| Compound | Space group | Theory | Result |
|---|---|---|---|
| UMn2Na3Se6 | C2/m, monoclinic | r²SCAN | N_v at 300 K 4.1e+19 per cm³; E(VB) − E(VB−1) in the spin channel of the valence-band maximum 0.13 eV; depth of the opposite-spin valence-band top below the VBM 1.04 eV |
| C13H18N4O3 | C2/c, monoclinic | r2SCAN+rVV10 | energy offset between the first and second valence bands 0.10 eV |
| KLuPo2 | P63/mmc | r2SCAN+rVV10 | effective mass of electrons in the (001) plane 0.39 m_0; effective electron mass in the c direction 0.75 m_0 |
| Ga4PdBa | Pmma, orthorhombic | r²SCAN | R(450 nm) 62 %; R(550 nm) 59 %; R(633 nm) 55 %; R(650 nm) 56 % |
| Ni2Co | C2/m, monoclinic | r²SCAN | ω_p 6.51 eV; Fermi-surface rms average of v_F 4.25 ×10⁵ m/s; product of resistivity and mean free path 6.89 ×10⁻¹⁶ Ω m²; smallest intraband plasma frequency 6.02 eV; ω_p,max 7.32 eV; ρ × λ (best axis) 4.99 ×10⁻¹⁶ Ω m² |
| Sc2CsCl7 | P21/m, monoclinic | r2SCAN+rVV10 | closest Sc–Cl contact distance 2.33 Å; closest Cs–Cl contact distance 3.57 Å |
| Ag2SnGeBr6 | R3 | r2SCAN+rVV10 | mean Bader charge on silver atoms 0.52 e; mean Bader charge on tin atoms 1.19 e; mean Bader charge on germanium atoms 1.01 e; mean Bader charge on bromine atoms -0.54 e |
| Ir12Rh3Mn | P4/mmm, tetragonal | r²SCAN | Fermi-level DOS including spin-orbit effects 0.90 per eV per atom; E_coh with spin-orbit coupling 6.05 eV/atom |